Ru7Co5 (P3m1), Fe substituting for Ru (site 5 of 7), 4.76% Fe
functional: r2SCAN+rVV10
remark: not the ground state
DOS within ~0.4 eV of E_F: 0.950 states/eV per atom
near-E_F spin polarization: -15.63 %
net spin magnetic moment per cell: 28.18 μ_B
largest local spin magnetic moment μ_spin: 2.802 μ_B

monoclinic Sr3Ir2Ga4 (C2/m, monoclinic), Ba_Sr defect (15-fold site), 1 in 12
functional: HSE06 hybrid DFT
DOS within ~0.4 eV of E_F: 0.492 states/eV per atom

Sr3Mn2FeO9 (P3m1), Na substituting for Sr (site 2 of 3), 1 in 9
functional: r2SCAN-L
DOS within ~0.4 eV of E_F: 0.208 states/eV per atom
near-E_F spin polarization: 32.81 %
net spin magnetic moment per cell: 11 μ_B
largest local spin magnetic moment μ_spin: 2.844 μ_B

W3ReS2Se6 (Pm), neutral Se vacancy (site 1 of 6), 24-atom cell
functional: HSE06 hybrid DFT
remark: doubtful: the cells may differ in a second way, such as a distortion that only some of them made, so their differences needn't come from the stated change
DOS within ~0.4 eV of E_F: 0.195 states/eV per atom

Mg2Nb16C9 (Cm), far pair
functional: HSE06 hybrid DFT
DOS within ~0.4 eV of E_F: 0.393 states/eV per atom

Ni3AgAl4 (Im-3m)
functional: DFT (PBEsol)
DOS within ~0.4 eV of E_F: 0.373 states/eV per atom
formation energy referenced to the Pm-3m phases of NiAl and AgAl: 56.50 meV/atom

trigonal Mg3Y3AgZn2 (P31m, trigonal)
functional: DFT (PBEsol)
DOS within ~0.4 eV of E_F: 0.861 states/eV per atom

rhombohedral Hf2Zr2N3 (R3m, rhombohedral), neutral V_N defect (next to 3 Hf and 3 Zr), 28-atom cell
functional: DFT (PBEsol)
remark: doubtful: the average over energy may be far from the value at the Fermi level itself, and can even change the other way
DOS within ~0.4 eV of E_F: 0.471 states/eV per atom